Computed values

According to DD-PBE0 on HSE06 geometries, a pair made of an Al atom occupying a Si lattice site and an Al atom occupying a Si lattice site (Al_Si–Al_Si) in 3C-CSi (3C polytype, charge -1, spin 1/2, about C2v symmetry, nucleus: C with 4 Si at 1.88 to 1.90 Å, 6.17 Å from the atom with the most spin, mean of 2 alike) has a carbon-13 contact hyperfine coupling of 3.73 MHz, a dipolar ¹³C hyperfine coupling constant T (A∥ = a_iso + 2T) of 2.68 MHz and a spin density integrated over the atom's Voronoi cell of 0.023 electrons.